First-principles data

Within r2SCAN-L, Ag5PdAl in P1 (remark: doubtful: it includes the strain energy of another functional's geometry) is found to have a formation energy referenced to the R-3 phases of Ag6Al and Pd6Al of -29.89 meV per atom.